Computed values

When CdZnS2 (P-4m2) (on the lattice of CdZnSe2) is calculated with Stillinger-Weber (force field) (remark: without LO-TO splitting), the ω_max(Γ) is 396 cm⁻¹. We ran GGA-PBEsol on the Ce-Hf compound CeHf (#166) and found that its DOS within ~0.2 eV of EF is 2.365 states/eV per atom and its average electron speed at the Fermi level is 2.729 10⁵ m/s.